{"compound": "AgNCO", "space_group": "P21/m", "system": "point defect Te_Ag, 1 of 8 replaced", "method": "r2SCAN+D3(BJ)-ATM", "total magnetization of the cell [μ_B]": 1, "highest spin moment of any atom [μ_B]": 0.289}
{"compound": "RuCo2Ni2", "space_group": "C2/m", "system": "(100) surface plane, slab thickness = 10.8 Å", "method": "HSE12s", "remark": "doubtful: the cells may be in different spin or electronic states, so their differences needn't come from the stated change", "density of states within about 0.2 eV of the Fermi energy [states/eV per atom]": 0.238, "electron spin polarization in an energy window around E_F [%]": 8.53, "highest spin moment of any atom [μ_B]": 2.451}
{"compound": "ordered PbSe0.5Te0.5", "space_group": "P2/m", "system": "point defect I_Se (site 2 of 2), 1 of 6 replaced", "method": "TPSS", "remark": "doubtful: it includes the strain energy of another functional's geometry", "substitutional energy [eV]": 0.5}
{"compound": "alpha-ZrNCl", "space_group": "Pmmn", "system": "sheet, 3 layers", "method": "r2SCAN+rVV10", "m_e* [mₑ]": 0.36}
{"compound": "Cs2RhF4Cl2", "space_group": "I4/mmm", "system": "(100) surface, 6.9 Å film", "method": "HSE06", "surface energy [J/m^2]": 0.1}
{"compound": "NaLiZnO2", "space_group": "C2/m", "system": "(100) surface, 5.3 Å film", "method": "r²SCAN", "E_vac − E_CBM [eV]": 1.6}
{"compound": "GdAu2Si2", "space_group": "I4/mmm", "system": "(100) surface plane, slab thickness = 8.5 Å", "method": "r²SCAN", "net magnetic moment μ [Bohr magnetons per atom]": 1.5}
{"compound": "CaSc2Pt3", "space_group": "P4/mmm", "system": "(110) surface plane, slab thickness = 9.2 Å", "method": "PBEsol", "remark": "doubtful", "density of states within about 0.2 eV of the Fermi energy [states/eV per atom]": 0.514}
{"compound": "MgBe2N2", "space_group": "P-3m1", "system": "neutral point defect V_Mg, 45-atom host supercell", "method": "PBEsol+D3(BJ)", "highest spin moment of any atom [μ_B]": 0.000}
{"compound": "Zr6RuInSi", "space_group": "P-6", "method": "WC", "density of states within about 0.4 eV of the Fermi energy [states/eV per atom]": 1.089}
{"compound": "CoV", "space_group": "P63/mmc", "system": "(10-10) surface plane, slab thickness = 12.2 Å", "method": "CHGNet 0.3.0 (machine-learned potential)", "surface energy [J/m^2]": 1.9}
{"compound": "TiW2Re4", "space_group": "I4mm", "method": "r²SCAN", "cell length a [angstrom]": 3.103, "lattice parameter c [angstrom]": 22.17, "mass density [g cm⁻³]": 18.05, "mean nearest-neighbor separation [angstrom]": 2.667, "average distance between Ti and its 8 nearest neighbours [angstrom]": 2.714}
{"compound": "Na3NiF6", "space_group": "P21/c", "system": "point defect O_F (site 2 of 3), 1 of 24 replaced", "method": "HSE06", "substitutional energy [eV]": 3.4}
{"compound": "Sc6PtTe2", "space_group": "P-62m", "system": "(10-10) surface, 20.1 Å film", "method": "LDA", "remark": "doubtful: it includes the strain energy of another functional's geometry", "surface energy [J/m^2]": 1.1}
{"compound": "PtSeTe", "space_group": "P3m1", "system": "Fe substituting for Pt (site 2 of 4), 25% Fe", "method": "r2SCAN+rVV10", "density of states within about 0.4 eV of the Fermi energy [states/eV per atom]": 0.439, "electron spin polarization in an energy window around E_F [%]": -10.13, "total magnetization of the cell [μ_B]": 4.02, "highest spin moment of any atom [μ_B]": 3.507}
{"compound": "Nb2CP MAX phase", "system": "neutral point defect V_P, 32-atom host supercell", "method": "r²SCAN", "mean radial shift ⟨Δr⟩ of the defect's first neighbours (negative if inward) [angstrom]": 0.041, "greatest distance moved by any host atom [angstrom]": 0.052}